Calculated properties

3C-SiC (F-43m), +1.2% shear strain between [001] and [110] by PBE (remark: doubtful) -> electron effective mass 0.29 m₀; vs observed: unstrained SiC (zincblende, F-43m): electron mass = 0.31 m_e
K3NaCr2O8 (P-3m1), +2% biaxial strain in the (10-10) plane, other dimensions held by PBEsol (remark: doubtful) -> electron effective mass 5.02 m₀
CsI (Fm-3m), +1.5% biaxial strain in the (001) plane by PBE -> electron effective mass 0.35 m₀; vs observed: unstrained CsI (CsCl type, Pm-3m): electron mass = 0.96 m_e (polaron mass)
tetragonal VTaSc2O8 (I-4), -3% biaxial strain in (001), no Poisson relaxation by r²SCAN -> electron effective mass 3.42 m₀
tetragonal PbHfBa2O6 (P4/mmm) by PW91 (remark: doubtful) -> electron effective mass 0.27 m₀
orthorhombic SiSe2 (Ibam), -3.6% axial strain in the [001] direction by PBE+D3(BJ) -> electron effective mass 0.58 m₀
monoclinic LuYLa2O6 (Pm), keeping the La2YScO6 lattice by PBE -> electron effective mass 0.60 m₀
monoclinic PbGeBr4 (C2/m), keeping the PbGeCl4 lattice by PBEsol (remark: doubtful) -> electron effective mass 0.36 m₀
tetragonal ordered SnZr0.5Ti0.5O3 (P4/mmm) by PBEsol (remark: doubtful) -> electron effective mass 0.74 m₀
In5P4As (I-4m2) by WC -> electron effective mass 0.03 m₀
rhombohedral NaAsF4 (R-3m) by PBE (remark: doubtful) -> electron effective mass 1.76 m₀
orthorhombic ordered Mg0.5Zn0.5SnO3 (Pmc2_1) by LDA -> electron effective mass 0.20 m₀